Calculated properties

The (001) surface of Sr2InNbO6 (P21/c) (ending in 2 O over InNb, from the bulk band edges) was studied in r²SCAN, where its EA equals 2.06 eV. Within HSE, the Al–vacancy complex (AlB–VB) in h-BN (No. 194) (remark: Al_B–v_B(-2) has rearranged away from the named sites; v_B can rearrange into a lower defect) is found to have a binding energy Eb (Al_B (q = 0) + V_B (q = -2) ⇌ (Al_B-V_B) (q = -2), positive = bound) of 2.19 eV. Within r²SCAN+rVV10, S8 V1 Zr3 (No. 166) is found to have a bulk interlayer spacing of 5.96 angstrom and a shortest interlayer contact distance d_min of 3.63 angstrom. Within HSE, a (001)-oriented Ba1 S4 Si1 Sr1 surface (No. 11) (Ba-terminated, with S beneath, from the bulk band edges) is found to have an EA of 0.62 eV. Within HSE, a (20-1)-oriented ordered AgGaTe0.5S1.5 surface (No. 5) (S-terminated, with Ga beneath, from the bulk band edges) is found to have an E_vac − E_VBM of 6.22 eV. a (110)-oriented Cr1 F1 O4 Y1 surface (No. 12) (terminated by a half-occupied layer of O, with a half-occupied layer of O and Cr beneath, from the bulk band edges) was studied in r²SCAN, where its E_vac − E_VBM equals 8.61 eV. a (001)-oriented ordered Hg0.5Cd0.5Te surface (No. 115) (terminated by a half-occupied layer of Hg, with Te beneath) was studied in r²SCAN+rVV10, where its mean tensile surface stress (τ11 + τ22)/2 equals 0.2 N/m. Within r²SCAN+rVV10 with HSE06 band edges, an Au antisite on the K site (AuK) in Au1 K2 P1 (No. 63) (at the allowed chemical potentials that minimize its formation energy) is found to have an energy of formation for net charge +1 with the electron chemical potential at the VBM of 0.99 eV, an energy of formation for net charge 0 with the electron chemical potential at the VBM of 0.91 eV, an energy of formation for net charge -1 with the electron chemical potential at the VBM of 2.26 eV and an energy of formation for net charge -2 with the electron chemical potential at the VBM of 3.65 eV.